DFT results

## PtFeMn (Fmm2), uniaxial [001] strain of -3%
PET-OMat-S (machine-learned potential) results
volume per atom: 14.1 Å³/atom

## SnPbK2Cl6 (P4/mmm)
HSE06@PBE results
computed minimum vertical band gap: 1.920 eV

## zinc-blende gallium monophosphide
GFN1-xTB (tight binding) results
G_VRH: 39.64 GPa
Young's modulus (Voigt–Reuss–Hill average): 99.69 GPa
C11: 105.5 GPa
C12: 50.07 GPa
C44: 50.38 GPa
νH: 0.258
measured: shear modulus = 56 GPa (polycrystal, 298 K), Young's modulus = 140 GPa, C11 = 141.2 GPa (zincblende, single crystal, 300 K, n-type, 1-8e16 cm-3), C12 = 62.03 GPa, C44 = 71.6 GPa (zincblende), Poisson's ratio = 0.305 (298 K)

## Si5Ge3 (P-43m), at 2 GPa
PBEsol results
lowest Γ-point phonon frequency excluding acoustic modes (imaginary reported as negative): 85.04 cm⁻¹